Q: What does G0W0 with the Wannier-Mott model (from r2SCAN) give for Ba₂BiInO₆ [R-3]?
A: The lowest zero-momentum exciton energy E_X (G0W0/BSE) is 1.42 eV.

Q: What does G0W0 with the Wannier-Mott model (from r2SCAN) give for TlBiO₂ [P2/c]?
A: The lowest zero-momentum exciton energy E_X (G0W0/BSE) is 2.07 eV.

Q: What does G0W0 with the Bethe-Salpeter equation (from r2SCAN) give for Ba₂OsH₆ [Fm-3m]?
A: The lowest zero-momentum exciton energy E_X (G0W0/BSE) is 2.80 eV and the calculated exciton binding energy E_b accounted for in the optical band gap is 0.96 eV.